Simulation summary

r²SCAN+rVV10 gives YAsTe [I4/mmm] a current spin polarization P (majority minus minority) of 0.0 %. r²SCAN+rVV10 gives orthorhombic NiBaNa2Si3 [Cmcm, orthorhombic] a current spin polarization P (majority minus minority) of 0.0 %, an RMS Fermi velocity v_F,rms of 5.47 10⁵ m/s, a smallest principal plasma frequency of 1.08 eV, a resistivity scaling figure of merit ρ_0 × λ of 30.4 10⁻¹⁶ Ω m², a resistivity–mean free path product along the most favorable axis of 14.5 10⁻¹⁶ Ω m² and a highest ρλ among the transport axes of 190.4 10⁻¹⁶ Ω m². r2SCAN gives trigonal SnSiP [P-3m1, trigonal] a current spin polarization P (majority minus minority) of 0.0 %, a smallest principal plasma frequency of 1.23 eV, a maximum directional plasma frequency ω_p,max of 5.66 eV, a resistivity scaling figure of merit ρ_0 × λ of 20.2 10⁻¹⁶ Ω m², a resistivity–mean free path product along the most favorable axis of 14.3 10⁻¹⁶ Ω m² and a highest ρλ among the transport axes of 116.6 10⁻¹⁶ Ω m². r²SCAN+rVV10 gives orthorhombic NbCoTe2 [Cmce, orthorhombic] a current spin polarization P (majority minus minority) of 0.0 %, an RMS Fermi velocity v_F,rms of 2.01 10⁵ m/s, a smallest principal plasma frequency of 0.72 eV, a resistivity scaling figure of merit ρ_0 × λ of 42.2 10⁻¹⁶ Ω m², a resistivity–mean free path product along the most favorable axis of 29.0 10⁻¹⁶ Ω m² and a highest ρλ among the transport axes of 157.5 10⁻¹⁶ Ω m². r2SCAN gives hexagonal PdSrP [P-6m2, hexagonal] a current spin polarization P (majority minus minority) of 0.0 %, a smallest principal plasma frequency of 0.63 eV, a maximum directional plasma frequency ω_p,max of 5.92 eV, a resistivity scaling figure of merit ρ_0 × λ of 16.7 10⁻¹⁶ Ω m², a resistivity–mean free path product along the most favorable axis of 11.2 10⁻¹⁶ Ω m² and a highest ρλ among the transport axes of 689.7 10⁻¹⁶ Ω m². r²SCAN+rVV10 predicts that Y2PdTe6 [C2/m] has a current spin polarization P (majority minus minority) of 0.0 %, an RMS Fermi velocity v_F,rms of 3.61 10⁵ m/s, a smallest principal plasma frequency of 1.11 eV, a resistivity scaling figure of merit ρ_0 × λ of 84.0 10⁻¹⁶ Ω m², a resistivity–mean free path product along the most favorable axis of 64.5 10⁻¹⁶ Ω m² and a highest ρλ among the transport axes of 111.7 10⁻¹⁶ Ω m². r2SCAN predicts that rhombohedral Sc3B4 [R-3m, rhombohedral] has a current spin polarization P (majority minus minority) of 0.0 %. r2SCAN gives cubic CdPtSc2 [Fm-3m, cubic] a current spin polarization P (majority minus minority) of 0.0 %, a smallest principal plasma frequency of 4.54 eV, a maximum directional plasma frequency ω_p,max of 4.54 eV, a resistivity scaling figure of merit ρ_0 × λ of 13.1 10⁻¹⁶ Ω m², a resistivity–mean free path product along the most favorable axis of 13.1 10⁻¹⁶ Ω m² and a highest ρλ among the transport axes of 13.1 10⁻¹⁶ Ω m². r²SCAN+rVV10 gives hexagonal ordered Ba0.5Sr0.5Pt [P-6m2, hexagonal] a current spin polarization P (majority minus minority) of 0.0 %, an RMS Fermi velocity v_F,rms of 3.84 10⁵ m/s, a smallest principal plasma frequency of 1.49 eV, a resistivity scaling figure of merit ρ_0 × λ of 81.8 10⁻¹⁶ Ω m², a resistivity–mean free path product along the most favorable axis of 65.1 10⁻¹⁶ Ω m² and a highest ρλ among the transport axes of 93.8 10⁻¹⁶ Ω m². r²SCAN+rVV10 gives NiTa2S5 [Cmcm] a current spin polarization P (majority minus minority) of 0.0 %, an RMS Fermi velocity v_F,rms of 1.69 10⁵ m/s, a smallest principal plasma frequency of 0.11 eV, a resistivity scaling figure of merit ρ_0 × λ of 250.5 10⁻¹⁶ Ω m², a resistivity–mean free path product along the most favorable axis of 101.4 10⁻¹⁶ Ω m² and a maximum directional plasma frequency ω_p,max of 0.98 eV. r²SCAN+rVV10 predicts that orthorhombic Pd2Cs3Ge2Br [Cmcm, orthorhombic] has a current spin polarization P (majority minus minority) of 0.0 %, an RMS Fermi velocity v_F,rms of 5.75 10⁵ m/s, a smallest principal plasma frequency of 0.41 eV, a resistivity scaling figure of merit ρ_0 × λ of 47.7 10⁻¹⁶ Ω m², a resistivity–mean free path product along the most favorable axis of 16.6 10⁻¹⁶ Ω m² and a maximum plasma frequency of 4.28 eV. r2SCAN predicts that Ni11P4 [P1] has a current spin polarization P (majority minus minority) of 0.0 %, a smallest principal plasma frequency of 1.88 eV, a maximum directional plasma frequency ω_p,max of 3.52 eV, a resistivity scaling figure of merit ρ_0 × λ of 17.0 10⁻¹⁶ Ω m², a resistivity–mean free path product along the most favorable axis of 9.9 10⁻¹⁶ Ω m² and a highest ρλ among the transport axes of 31.4 10⁻¹⁶ Ω m². r2SCAN predicts that beta-AuSe [C2/m] has a current spin polarization P (majority minus minority) of 0.0 %, a smallest principal plasma frequency of 0.76 eV, a maximum ω_p along any direction with the r2SCAN meta-GGA of 1.65 eV, a resistivity scaling figure of merit ρ_0 × λ of 120.0 10⁻¹⁶ Ω m², a resistivity–mean free path product along the most favorable axis of 88.2 10⁻¹⁶ Ω m² and a highest ρλ among the transport axes of 283.1 10⁻¹⁶ Ω m². r2SCAN gives cubic CuCaO3 [Pm-3m, cubic] a current spin polarization P (majority minus minority) of -6 %, a smallest principal plasma frequency of 5.01 eV, a maximum directional plasma frequency ω_p,max of 5.01 eV, a resistivity scaling figure of merit ρ_0 × λ of 10.3 10⁻¹⁶ Ω m², a resistivity–mean free path product along the most favorable axis of 10.3 10⁻¹⁶ Ω m² and a highest ρλ among the transport axes of 10.3 10⁻¹⁶ Ω m². r²SCAN+rVV10 predicts that orthorhombic CuHo2Sb4 [Pccm, orthorhombic] has a current spin polarization P (majority minus minority) of 0.0 %, an RMS Fermi velocity v_F,rms of 8.17 10⁵ m/s, a smallest principal plasma frequency of 2.37 eV, a resistivity scaling figure of merit ρ_0 × λ of 18.6 10⁻¹⁶ Ω m², a resistivity–mean free path product along the most favorable axis of 13.1 10⁻¹⁶ Ω m² and a highest ρλ among the transport axes of 55.7 10⁻¹⁶ Ω m². r2SCAN gives orthorhombic Ir2LaB2 [Fddd, orthorhombic] a current spin polarization P (majority minus minority) of 0.0 %, a smallest principal plasma frequency of 2.95 eV, a maximum directional plasma frequency ω_p,max of 4.47 eV, a resistivity scaling figure of merit ρ_0 × λ of 17.4 10⁻¹⁶ Ω m², a resistivity–mean free path product along the most favorable axis of 12.6 10⁻¹⁶ Ω m² and a highest ρλ among the transport axes of 23.6 10⁻¹⁶ Ω m².